DFT results

polar orthorhombic (Pca21) ZrO2 with Sr on 6.25% of the cation sites and Ta on 12.5% of the cation sites, stress-free, one quasi-random Zr26Ta4Sr2O64 cell by r²SCAN+rVV10 => mean q_B(Ta) 3.03 e, mean q_B(Zr) 2.69 e, mean q_B(Sr) 1.59 e, mean q_B(O) -1.33 e
Ba,Ta:HfO2, orthorhombic Pbcn, 3.12% Ba + 6.25% Ta on cation sites, zero external stress, random alloy modelled by one Hf29Ta2BaO64 SQS by r²SCAN+rVV10 => mean q_B(Ta) 3.05 e, mean q_B(Hf) 2.73 e, mean q_B(Ba) 1.56 e, mean q_B(O) -1.36 e